formula, symmetry, system, lab value, theory, remark, result
SrCaTi2O6, Cmcm, -1.5% biaxial strain in the (010) plane, -, DFT (PBEsol), -, energy difference ΔE with respect to the unstrained lattice 5.089 meV per atom; mean in-plane stress (negative in compression) -4.386 GPa
LiSbS2, R-3m, +1% uniaxial strain parallel to [11-20], -, PET-OMat-S+D3(BJ) (machine-learned potential), -, average volume per atom 19.5 A^3/atom
magnesia (MgO), F-43m, -, "MgO (rocksalt, Fm-3m): band gap = 7.67 eV (direct)", PBE0@PBE, -, calculated energy band gap 6.12 eV
lutetium aluminum oxide (LuAl3O6), R3, -, -, HSE06@PBE, -, calculated minimum vertical band gap 7.061 eV
scandium gallium aluminum nitride (Sc4GaAl3N8), Pm, -2% uniaxial strain parallel to [100], -, DFT (PBEsol), -, first-shell Al bond distance (max.) 2.175 Å; mean lateral strain ε_lat 0.441 %
calcium iron cobalt antimonide (CaFeCoSb2), I-4m2, -, -, DFT (PBE), not the ground state, ρ 6.400 g/cm3; mean nearest-neighbor separation 2.683 Å; cell length a 4.350 Å; unit-cell parameter c 10.92 Å; mean Sb-site bond distance (CN = 4) 2.497 Å
Ti2ZrN2O, I4mm, "(100) biaxial strain, ε∥ = +1.5%, ε⊥ = 0", -, MACE-MPA-0 (machine-learned potential), -, energy difference ΔE with respect to the unstrained lattice 7.866 meV per atom; mean in-plane stress (negative in compression) 7.456 GPa
GaAlPBi, Ima2, -, -, PET-OMat-S (machine-learned potential), -, formation enthalpy -0.10 eV/atom